Simulation summary

- gaseous Ru(acac)2(CO), name: bis(acetylacetonato)(carbonyl)ruthenium: ωB97M-V without VV10//ωB97X-D3(BJ) (remark: not checked against measurements) isotropic static electronic polarizability 28.9 Å^3